bcc Mo(110) with an ordered adlayer of one H atom per primitive surface cell, primitive in-plane cell | DFT (r2SCAN) (remark: the layer's order was imposed) | mean Mo-H bond length between added atoms and the substrate 1.98 Å